Formula & Space group & System & Method & Maximum atomic displacement in the host lattice [Å] \\
\hline
Hg4ZnSeTe4 & I-4, #82 & neutral native Te interstitial (Te_i), 30-atom cell & r²SCAN & 1.670 \\